DFT results

When Cd5S2Se3 (R-3m) is calculated with PET-OMAD-S (machine-learned potential), the wavenumber of the lowest-lying optical phonon at the Brillouin zone centre (negative if imaginary) is 42.80 cm^-1.

We ran r²SCAN on Ta2O5 (Cmmm) and found that its wavenumber of the lowest-lying optical phonon at the Brillouin zone centre (negative if imaginary) is -33.78 cm^-1, its one-third of the trace of the high-frequency dielectric tensor is 4.885 and its mean long-wavelength refractive index is 2.210. In the lab, Ta2O5 (phase not stated) shows an electronic permittivity of 4.84 (refractive index squared) and a refractive index of 2.24 (single crystal, at 514.5 nm).